DFT results

A15 V3Si (Pm-3n) (+0.75% shear strain between [110] and [001]) was studied in r²SCAN, where its nearest-neighbor distance averaged over all atoms equals 2.410 Å, its shortest Si–neighbor distance in the first coordination shell equals 2.617 Å and its d_max from Si to its first coordination shell equals 2.618 Å.
Fe6Si3N2 (R-3m) (under an applied pressure of 6 GPa) was studied in PBEsol+DMFT, where its maximum PM-phase persistent d-shell moment equals 1.491 μ_B, its largest unscreened (instantaneous) d-shell local moment equals 2.297 μ_B and its QP mass enhancement equals 2.349.
Ag2InSbSe4 (I-4m2) (+0.5% biaxial strain in the (001) plane) was studied in r²SCAN, where its out-of-plane strain normal to (001) equals -0.424 %.
AlCu2Nb (P6_3/mmc) was studied in PET-OMat-S (machine-learned potential), where its average volume per atom equals 14.5 Å³ per atom.
Experimentally, FeBiO3 (perovskite) has a saturation moment per atom of 0.01 μB (in a saturating field, 5 K, weak ferromagnetism of canted antiferromagnet, epitaxial film, SQUID magnetometry). Within LDA, FeBiO3 (Pm-3m) (remark: not the ground state) is found to have a net magnetic moment μ of 0.00 μB per atom.
Al6Sr (P4/mmm) was studied in r²SCAN, where its calculated band gap equals 0.00 eV.
Pt8MoV (P4/m) was studied in GGA-PBEsol, where its bulk modulus B_0 equals 290 GPa.
Zn2Co2ZrHf (Amm2) was studied in GGA-PBEsol, where its average volume per atom equals 14.7 Å³ per atom.
Within r²SCAN, Cd2Pd5Mg (I4/mmm) is found to have a heat of formation of -0.48 eV per atom.
Within vdW-DF-C09, RhSeSO8 (Cm) is found to have a net magnetic moment μ of 0.09 μB per atom.
Within LDA, Al3Mn2Ir (P4/mmm) (remark: doubtful: it includes the strain energy of another functional's geometry) is found to have a heat of formation of -0.45 eV per atom.
Within GGA-PBEsol, CuBiBaTe3 (Cmcm) is found to have a calculated band gap of 0.75 eV.
CaBa2NAs (P4/mmm) was studied in TASK, where its calculated band gap equals 0.69 eV.
TiFeGa (I4mm) was studied in rSCAN (remark: doubtful), where its calculated band gap equals 0.00 eV.
Sn2Al2AgLiSe8 (Imm2) (uniaxially strained by +1% along [001]) was studied in GW (G₀W₀@PBEsol), where its calculated E_g^dir equals 0.641 eV and its 50th-percentile optical transition energy equals 4.989 eV.
Within v2-sregTM, CoCdF5 (Immm) is found to have a largest single-site spin moment (m_max) of 3.214 μ_B.
Within SCAN+rVV10, carbon dioxide (CO2) (P4_2/mnm) (under an applied pressure of 1 GPa) (remark: doubtful) is found to have a harmonic mean of the directional hole effective masses of 2.452 m0.
Ga3Ir2Mg2 (C2/m) (-1.2% (001) biaxial strain) was studied in mBEEF, where its calculated band gap equals 0.00 eV.
Within PET-OMat-S (machine-learned potential), V3Te4 (R-3) (remark: without LO-TO splitting) is found to have a highest optical phonon frequency at Γ of 262 cm⁻¹.
Within r²SCAN, PbSi4O9 (C2) is found to have an average volume per atom of 11.1 Å³ per atom.
Within LDA, Al3NiRhPt (P4mm) (uniaxially strained by +2.4% along [110]) is found to have a density of states within about 0.2 eV of the Fermi energy of 0.447 states/eV per atom.
Ti2Nb2CrN5 (R-3m) (R-3m order with 14% unlike pairs) was studied in r²SCAN, where its heat of formation equals -1.37 eV per atom.
Mo5Nb2 (C2/m) was studied in GGA-PBEsol, where its min. optical phonon freq. at Γ (imag. as negative) equals 133.3 cm⁻¹.
HfO3 (Cmcm) was studied in r2SCAN+D3(BJ), where its unit cell dimension a equals 3.995 Å, its b lattice parameter equals 14.40 Å, its c equals 3.208 Å, its ρ equals 8.154 g/cm^3, its nearest-neighbor distance averaged over all atoms equals 1.823 Å and its shortest O–neighbor distance in the first coordination shell equals 1.505 Å.